formula	space group	case	functional	shear modulus [GPa]	Young's modulus [GPa]
LiC	Immm	-	r2SCAN	30	73
SrPuO4	C2/m	-	r2SCAN	42	115
HfZr3CN3	Pm-3m	-	r2SCAN	174	428
BaNdV2O6	Fm-3m	no spin	PBE	97	247
Fe2B2O5	P-1	-	r2SCAN	37	101
RbGdRu4P4	P4/mmm	-	r2SCAN	54	133
Sc2HfCu2P4	P-3m1	no spin	r2SCAN	67	169
D022 TaAl3	I4/mmm	-	PBE	103	245